Simulation summary

compound & symmetry & case & theory & nearest-neighbor Br-Ga distance (charge state +2) [Å] & Br displacement from the ideal lattice site, charge state +2 [Å] & nearest-neighbor Br-Ga distance (charge state +1) [Å] & Br displacement from the ideal lattice site, charge state +1 [Å] & nearest-neighbor Br-Ga distance (charge state 0) [Å] & Br displacement from the ideal lattice site, charge state 0 [Å] \\
\hline
zinc-blende GaP & F-43m & Br on P's site & DFT-r2SCAN & 2.67 & 0.05 & 2.65 & 0.09 & 2.63 & 0.14 \\